First-principles data

Within r2SCAN meta-GGA, Sc5Pt2Sb in I4/mcm is found to have a density of 7.25 g/cm³, an energy above competing phases of 24 meV/atom, a cohesive energy of 5.30 eV/atom and a states at Fermi level of 0.65 per eV per atom.
PbCo7B16O32 in C2 was studied in r2SCAN+U, where its magnetic moment equals 0.05 μB/atom.
Within the study of a defect (r2SCAN, against HSE06's band edges), Ag on Be's site in Be2Si2AsP3 in C2 is found to have a defect's formation energy in mid-gap, under the growth that favours it of 1.54 eV and a defect's formation energy in mid-gap on its cheapest site, under the growth that favours it of 1.54 eV.
CaAlO(BO3) in Ccc2 was studied in r2SCAN meta-GGA, where its depth of the self-trapped hole's level equals 2.65 eV and its hole self-trapping energy equals 1.171 eV.